Task: estimate the r2SCAN result for Mg4HgS5 in R3m (remark: no self-trapped carrier was found).
Answer: self-trapped hole (STH) binding energy 0.00 eV

Task: estimate the r²SCAN+rVV10 result for the (0001) face of hexagonal Fe₃Al₂Ge in P6₃/mmc.
Answer: specific surface energy 2.06 J/m2

Task: estimate the r2SCAN result for orthorhombic CaZnSnS₄ in Fdd2.
Answer: G 22 GPa and elastic modulus 57 GPa

Q: What does the study of a defect (r²SCAN+rVV10, against HSE06's band edges) give for interstitial Zn (Znᵢ) in monoclinic arsenic trioxide in P2₁?
A: The defect formation energy at mid-gap under the most favorable growth conditions is 2.84 eV and the ΔE_f of the interstitial (E_F at mid-gap, μ of the pure element) is 1.36 eV.